Computed values

crystal	space group	system	method	remark	semilocal ionisation energy [eV]	semilocal electron affinity [eV]
tetragonal KBa₄Sb₃O	I4/mcm, #140	(100) surface	r2SCAN+rVV10	-	2.60	1.30
Be2TeSe	I-42d	(110) surface	r2SCAN+D3	-	5.72	3.13
B3 MgSe	-	(110) surface, atoms: as cut	r2SCAN+rVV10	-	5.54	2.21
monoclinic BaPbSi₂O₆	P2₁, #4	(001) surface	r2SCAN+rVV10	-	5.08	1.13
triclinic Sr₄Zr₃TiO₁₂	P1̄, #2	(001) surface, against: InP	r2SCAN+rVV10	from the mean of two faces 1.9 eV apart; about 1.5 eV more on a face of like energy	5.16	2.02
orthorhombic Zn₂AlO₂N	Cmc2₁, #36	(010) surface	r2SCAN+rVV10	-	6.33	4.24
monoclinic BaBe(AsO₄)F	Cc, #9	(010) surface, atoms: as cut	r2SCAN+rVV10	-	7.71	2.26
tetragonal Al₂SiTe	I4̄2d, #122	(110) surface, atoms: as cut	r2SCAN+rVV10	-	4.99	3.76
Ga2AlAsSe3	Cm	(010) surface	r2SCAN+rVV10	-	5.63	4.47
rhombohedral ZnSiF₆	R3̄, #148	(011̄2) surface, against: GaN	r2SCAN+rVV10	-	10.52	3.70
orthorhombic AgTaWO₆	Ima2, #46	(110) surface	r2SCAN+rVV10	a learned potential puts a cut that couldn't be used 0.76 J/m² lower; the crystal distorts in a learned potential	4.57	2.03
BiGa2S4	P4/nnc	(110) surface	r2SCAN+rVV10	-	5.64	2.80
hexagonal Ba₅Nb₃O₁₂F	P6₃/m, #176	(0001) surface, atoms: as cut	r2SCAN+rVV10	-	5.42	0.38
tetragonal Ti₃Sn₂O₁₀	P4̄2₁m, #113	(110) surface, against: TiO2	r2SCAN+rVV10	-	7.58	5.19
cubic Bi₃InO₆	Ia3̄, #206	(100) surface	r2SCAN+rVV10	-	4.21	1.59
monoclinic GeSiSe₃	C2/m, #12	(201) surface	r2SCAN+rVV10	-	5.68	4.68
InGa2AlO6	P-1	(010) surface	r2SCAN+rVV10	-	6.79	3.74
monoclinic Ca₃MoO₆	P2₁/c, #14	(001) surface	r2SCAN+rVV10	from the mean of two faces 0.9 eV apart; about 0.9 eV less on a face of like energy	5.77	2.99
orthorhombic CaO₃	Aea2, #41	(100) surface	r²SCAN	-	5.04	2.04
tetragonal Sr₂CaZr₃O₉	P4/mmm, #123	(110) surface, atoms: as cut, against: water	r2SCAN+rVV10	-	8.53	4.63
orthorhombic MgGa₂SiN₄	Pmn2₁, #31	(010) surface, atoms: as cut	r2SCAN+rVV10	-	6.04	2.44
tetragonal BeCdGe₂P₄	I4̄, #82	(110) surface	r²SCAN	from the mean of two faces 0.4 eV apart	5.44	4.19
orthorhombic Ca₂SnO₄	Pbam, #55	(110) surface	r2SCAN+rVV10	-	4.74	1.23
K3VO4	I-42m	(001) surface	r2SCAN+rVV10	the crystal distorts in a learned potential	4.71	0.50